amorphous Al2O3 with 7.2×10¹⁴ OH/cm², MoF6 adsorbed on a full inhibitor layer of acetic acid (bound by AcOH + OH* → C2H3O2* + H2O; 5.4 per nm²), less one molecule per cell,, at a gas pressure of 10 Pa, in a 1.11 nm² simulation cell | transition-state theory on HSE06-D3(BJ)//r²SCAN+rVV10 (remark: not checked against measurements; one patch of a glass that a learned potential made; the reference layer relaxed to a lower form; the slab has a lower form; with estimated vibrations) | log10 of the equilibrium fractional coverage by the intact molecule, ignoring reactions (400 °C): -8.3
(2×1)-reconstructed Si(100) surface with each dimer atom capped by a single H, etch step (*Si)2(*SiH)SiH + HCl(g) → (*Si)2SiHCl + *SiH2 (HCl breaking the Si-Si dimer bond; doped with P; P in place of a subsurface Si, two bonds from the site), simulation box with 1.18 nm² in-plane area | r²SCAN+rVV10 (remark: a state is metallic, and so sensitive to the k-mesh; for very heavy doping, and the dopant's effect is uncertain by about 0.1 eV) | length of the new Si-Cl bond in the product: 2.07 Å | length of the new Si-H bond in the product: 1.48 Å
elementary step CH2CHCH* → CH2CCH* + H* at the Al/Rh-terminated (110) surface of RhAl | harmonic transition-state theory on optB88-vdW//rev-vdW-DF2 (remark: the same calculation in rev-vdW-DF2 missed its lab check on barriers) | log10 of the forward rate constant in s⁻¹ (200 °C): 4.9 | log10 of the forward rate constant in s⁻¹ (300 °C): 6.3 | log10 of the forward rate constant in s⁻¹ (400 °C): 7.3 | log10 of the backward rate constant in s⁻¹ (300 °C, per site at unit coverages): 2.3
m-hafnium(IV) oxide, N–Si complex (N_i–Si_Hf), lowest formation energy configuration for each q | DD-r²SCAN (remark: not checked against measurements) | lowest principal value of the elastic dipole (positive if it expands the crystal) (charge +1, Fermi level at the valence band top): -2.4 eV | middle principal value of the elastic dipole (positive if it expands the crystal) (charge +1, Fermi level at the valence band top): 5.6 eV | highest principal value of the elastic dipole (positive if it expands the crystal) (charge +1, Fermi level at the valence band top): 10.1 eV
H-covered 4H-SiC(000-1) with bilayer steps, apart from the reacting sites, reaction SiH2Cl2(g) → SiH2Cl* + Cl* (dissociative adsorption; SiH2Cl goes to the C atom and Cl to the Si atom) at an atom of a step's edge and a top atom bonded to it (bare Si and bare C), slab model with a 2.62 nm² lateral cell | RPBE//r²SCAN+rVV10 (remark: not checked against measurements) | adsorption energy before reaction (negative if bound): 0.21 eV | reaction energy (from the separated reactants to the product): -2.16 eV
gaseous ReBr5, name: rhenium pentabromide | ωB97M-V without VV10//ωB97X-D3(BJ) | dipole moment: 0.00 D
gaseous AsH2(NEtMe), name: (ethylmethylamino)arsine | binary-encounter-Bethe (BEB) theory on Hartree-Fock orbitals with an ωB97M-V threshold (remark: not checked against measurements) | electron-impact ionization rate coefficient (Maxwellian electrons, kT = 2 eV): 5.3e-16 m³/s | electron-impact ionization rate coefficient (Maxwellian electrons, kT = 3 eV): 3.7e-15 m³/s | electron-impact ionization rate coefficient (Maxwellian electrons, kT = 5 eV): 2.2e-14 m³/s | electron-impact ionization rate coefficient (Maxwellian electrons, kT = 10 eV): 1.1e-13 m³/s
IGZO (R3m), substitutional W on the Ga site (W_Ga), chemical potentials referenced to the elemental phases | rev-vdW-DF2 with HSE06 band edges (remark: an unsure finite-size correction; not checked against measurements) | formation energy with Fermi level in mid gap: -0.87 eV | most stable charge with Fermi level in mid gap: 3 e
gaseous SiCl2(SH), name: dichloro(sulfanyl)silicon | binary-encounter-Bethe (BEB) theory on Hartree-Fock orbitals with an ωB97M-V threshold (remark: not checked against measurements) | total electron-impact ionization cross section at 10 eV: 0.201 Å² | total electron-impact ionization cross section at 12 eV: 0.569 Å² | total electron-impact ionization cross section at 15 eV: 1.91 Å² | total electron-impact ionization cross section at 20 eV: 5.09 Å² | total electron-impact ionization cross section at 30 eV: 9.23 Å² | total electron-impact ionization cross section at 50 eV: 12.3 Å²
pair of neutral Mn and Ba atoms in vacuum, lowest electronic state found, unrestricted calculation | scalar-relativistic r²SCAN (remark: spin-contaminated, so the true ground state's may differ) | net number of unpaired spins (0.4 Å apart): 1 | net number of unpaired spins (2 Å apart): 3 | net number of unpaired spins (2.2 Å apart): 3 | net number of unpaired spins (2.4 Å apart): 3 | net number of unpaired spins (2.6 Å apart): 3
polar orthorhombic (Pca21) HfO2 with Co on 6.25% of the cation sites and compensating vacancies on 3.12% of the O sites, stress-free, one quasi-random Hf30Co2O62 cell | DFT-PBEsol (remark: not checked against measurements) | Hill bulk modulus: 200 GPa | Hill shear modulus: 97 GPa
bare W(110), reaction HfCp(NMe2)3 → C11H22HfN3* + H* (by C-H scission; HfCp(NMe2)3 = (cyclopentadienyl)tris(dimethylamido)hafnium) at a full inhibitor layer of butanoic acid (bound by nPrCOOH → C4H7O* + O* + ½ H2; 4.0 per nm²), less one molecule per cell,, 1.48 nm² cell | optB88-vdW//r²SCAN+rVV10 (remark: not checked against measurements) | transition-state energy (relative to the separated reactants): -0.78 eV | activation barrier (from the adsorbed state): 0.79 eV | shift of the transition-state energy by the inhibitor (inhibited less uninhibited surface, each at its best site): 1.74 eV | reaction energy (from the separated reactants to the adsorbed products): -1.62 eV